Calculated properties

When Sr2Ti3O8 (#12) (temperature: 700, phases: crystal) is calculated with r2SCAN, the AIMD crystal volume at 700 K is 13.74 Å³/atom.